DFT results

1. LaIrGe₂, slab model of the (001) surface, t ≈ 9 Å, outermost Ir atoms replaced with Cu: PBEsol calculated band gap 0.00 eV
2. tetragonal TaPt (space group P4/mmm), (101) surface plane, 18.4 Å thick: r2SCAN density of states within about 0.2 eV of the Fermi level 0.656 states/eV per atom
3. tetragonal Cu₂Sn (space group P4/nmm), Bi_{Sn}, on 1 of 8 sublattice sites: HSE06 density of states within about 0.4 eV of the Fermi level 0.269 states/eV per atom
4. zinc-blende ZnS (space group F4̄3m), Co_{Zn}, x_Co = 12.5%: vdW-DF-C09 (remark: doubtful) calculated widest gap near the Fermi level 0.639 eV; vs measured: undoped ZnS (β, F-43m): band gap 3.6 eV (0 K)
5. orthorhombic La₅NiTe₂ (space group Pbam): r2SCAN lattice constant a 8.306 Å, lattice constant b 12.85 Å, lattice constant c 4.634 Å, density 6.770 g/cm³, mean distance to the nearest neighbour 2.991 Å, shortest distance between two atoms 2.688 Å
6. Au2N4TeSe (space group P1): DD-r2SCANH calculated band gap 1.89 eV
7. Sc8As4S3 (space group C2/m), neutral Sc vacancy (next to 2 As and 3 S), 30-atom cell: HLE17 density of states within about 0.4 eV of the Fermi level 0.497 states/eV per atom
8. monoclinic Nb₂ReWSe₈ (space group Cm): rVV10 shear modulus (Hill average) 29.56 GPa, Young's modulus (Hill average) 74.11 GPa, highest zone-centre vibration of the computed cell 293.1 cm⁻¹, energy of mixing from NbReSe4 and NbWSe4 in the Pm structure -4.207 meV/atom, Poisson's ratio (Hill average) 0.254
9. orthorhombic RuRh₅Al₆ (space group Immm), (001) surface plane, 12.6 Å thick: PBEsol surface energy 2.30 J/m²
10. monoclinic AgSn₂Bi (space group P2₁/m), (100) surface plane, 7.9 Å thick: PBEsol mean distance to the nearest neighbour 2.902 Å, distance between the film's outermost nuclei 6.247 Å, shortest distance between two atoms 2.850 Å
11. layered perovskite Sr₂TiO₄, Cd_{Sr}, on 1 of 10 sublattice sites: SevenNet-0 (machine-learned potential) substitution energy 4.36 eV
12. tetragonal Ra₂ZrO₄ (space group I4/mmm), (001) surface plane, 13.8 Å thick: HSE06 electron affinity 0.68 eV